{"formula": "Sc3InGaN5(010) slab", "sg": "Imm2", "case": "9.0 Å thick film", "xc": "HSE06 hybrid DFT", "mean nearest-neighbour distance [Å]": 2.177, "film thickness t from the outermost nuclear positions [Å]": 6.843, "smallest interatomic separation [Å]": 2.104}
{"formula": "MnNi2Ga3(110) slab", "sg": "P4/mmm", "case": "3.9 Å thick film", "xc": "r2SCAN meta-GGA", "mean nearest-neighbour distance [Å]": 2.482, "film thickness t from the outermost nuclear positions [Å]": 2.573, "smallest interatomic separation [Å]": 2.415}